{"compound": "MoS₂", "system": "Mo recoil, 2H, 6-fold S-coordinated PKA, 150 atoms, T = 0 K, r2SCAN+rVV10 lattice constants, PKA direction [-1 0.52 0.48 0.11] at 36° to a bond, impact parameter 0.9 Å on the Mo atom 3.0 Å ahead", "method": "r2SCAN molecular dynamics", "farthest excursion of the struck atom (after a recoil of 6.91 eV) [Å]": 0.83, "farthest excursion of the struck atom (after a recoil of 11.9 eV) [Å]": 1.22, "farthest excursion of the struck atom (after a recoil of 17.2 eV) [Å]": 1.75, "farthest excursion of the struck atom (after a recoil of 20.6 eV) [Å]": 1.91, "farthest excursion of the struck atom (after a recoil of 24.8 eV) [Å]": 2.07, "farthest excursion of the struck atom (after a recoil of 29.7 eV) [Å]": 2.56}
{"compound": "AlF₃", "system": "Al recoil, α-AlF₃, 6 F neighbours, 176-atom supercell at 0 K, PKA direction [0.3 0.7 -1 0.59], 9° from the closest bond direction, impact parameter 0.3 Å with the F atom 1.8 Å ahead", "method": "r2SCAN molecular dynamics", "farthest excursion of the struck atom (after a recoil of 11.9 eV) [Å]": 0.75, "farthest excursion of the struck atom (after a recoil of 17.2 eV) [Å]": 0.87, "farthest excursion of the struck atom (after a recoil of 20.6 eV) [Å]": 0.95, "farthest excursion of the struck atom (after a recoil of 24.8 eV) [Å]": 1.06, "farthest excursion of the struck atom (after a recoil of 29.7 eV) [Å]": 1.21, "farthest excursion of the struck atom (after a recoil of 35.7 eV) [Å]": 1.50}